Computed values

We ran HSE06 on r2SCAN geometries on a metal with a share of the trapped electrons at interstitial H (charge -1; with two electrons trapped on metals) in amorphous Ga-Zn oxide (Ga:Zn = 1:2) (remark: such values missed their lab check; a learned potential made the glass; some sites may ionize in a larger cell; some sites aren't minima in HSE06; most sites include a lasting rearrangement of the glass; most sites are probably less stable than at charge +1) and found that its mean abs(C_Q) of ⁷¹Ga for 18 sites with Ga as that atom is 22.7 MHz, its lowest gallium-71 quadrupolar coupling magnitude C_Q across 18 sites where the atom is gallium is 13.1 MHz, its largest magnitude of the ⁷¹Ga quadrupole coupling constant C_Q over 18 sites where the metal is Ga is 32.6 MHz and its std. dev. (1σ) of abs(C_Q) for ⁷¹Ga over 18 sites where the atom is Ga is 4.9 MHz.
When the metal atom (of those within 4 Å) whose 1s level changes most at interstitial H (charge +1) in InGaZnO$_{4}$ (amorphous, quench rate = 270 K/ps) is calculated with HSE06 on r2SCAN geometries (remark: such values missed their lab check; a learned potential made the glass; some sites include a lasting rearrangement of the glass), the mean abs(C_Q) of ⁷¹Ga for 14 sites with Ga as that atom is 17.2 MHz, the lowest gallium-71 quadrupolar coupling magnitude C_Q across 14 sites where the atom is gallium is 6.6 MHz, the largest magnitude of the ⁷¹Ga quadrupole coupling constant C_Q over 14 sites where the metal is Ga is 29.3 MHz, the std. dev. (1σ) of abs(C_Q) for ⁷¹Ga over 14 sites where the atom is Ga is 7.0 MHz, the mean magnitude of the ⁷¹Ga quadrupole coupling constant C_Q over the 10 sites bonded to 4 O is 17.2 MHz and the mean magnitude of the ⁷¹Ga quadrupole coupling constant C_Q over the 4 sites bonded to 5 O is 17.3 MHz.
When the nearest metal to an H on metal at an O vacancy holding one H (charge +1) in amorphous InGaZnO_x (In/Ga/Zn molar ratio 1/2/1) is calculated with HSE06 on r2SCAN geometries (remark: such values missed their lab check; a learned potential made the glass; some sites include a lasting rearrangement of the glass), the largest magnitude of the ⁷¹Ga quadrupole coupling constant C_Q over 18 sites where the metal is Ga is 33.5 MHz, the std. dev. (1σ) of abs(C_Q) for ⁷¹Ga over 18 sites where the atom is Ga is 8.5 MHz, the mean magnitude of the ⁷¹Ga quadrupole coupling constant C_Q over the 15 sites bonded to 3 O and 1 H is 22.0 MHz and the mean magnitude of the ⁷¹Ga quadrupole coupling constant C_Q over the 3 sites bonded to 4 O and 1 H is 18.9 MHz.